Fe<sub>2</sub>MgO<sub>6</sub>Y (P1, no. 1) by r2SCAN+U -> Fe–O nearest-neighbor distance 1.84 Å, Mg–O nearest-neighbor distance 2.05 Å, Y–O nearest-neighbor distance 2.23 Å
Rb2TcCl4F2 (C2/m) by r2SCAN+rVV10 -> computed smallest valence-to-conduction band separation at the same k-point 1.94 eV
europium disilicide (I4<sub>1</sub>/amd, no. 141) by r2SCAN -> 5d orbital population per Eu atom (occupied states) 1.9, centroid of the occupied Eu 5d PDOS (E<sub>F</sub> = 0) -3.31 eV, 4f orbital population per Eu atom (occupied states) 6.8, centroid of the occupied Eu 4f PDOS (E<sub>F</sub> = 0) -0.47 eV, 3p orbital population per Si atom (occupied states) 2.8, centroid of the occupied Si 3p PDOS (E<sub>F</sub> = 0) -3.79 eV
Rb2NiCrSe4 (Fddd) by r2SCAN+rVV10 -> Cr–Se nearest-neighbor distance 2.30 Å, Ni–Se nearest-neighbor distance 2.35 Å, Rb–Se nearest-neighbor distance 3.48 Å